Computed values

Formula	Case	Method	Remark	BE(Ge 3d5/2) relative to E_vac of the surface prior to adsorption (single-line experimental calibration) [eV]	Germanium 3d5/2 core-electron binding energy shift (ΔCEBE) from the same level in the substrate [eV]
clean Ge(100)-p(2×2) surface with asymmetric dimers	surface Ge atom (bonded to 3 Ge, and to C of the adsorbate; 0.6 Å below the adsorbate-free surface's top heavy atom) beside reacted Mo(CO)6 (split into C5MoO5 (on Ge) and CO (on Ge)), surface concentration Γ = 0.78 nm⁻²	HSE06 ΔSCF on r2SCAN+rVV10 geometries	its lab check passed, but had no case like this; a 3p hole stands in for the 3d one; other products may be lower	34.47	0.65